First-principles data

SnMoS2Te2 (P3m1) by DFT-PBEsol (remark: doubtful: it includes the strain energy of another functional's geometry) -> formation energy per atom -0.3 eV/atom
orthorhombic ZnSnN2 (Pna21) by r2SCAN+SOC -> volume 13 Å³ per atom